DFT results

| Formula | Symmetry | Functional | Remark | ΔH_f [eV per atom] |
|---|---|---|---|---|
| Ni8Sb | I4/mmm | r2SCAN+rVV10 | doubtful: it includes the strain energy of another functional's geometry | -0.01 |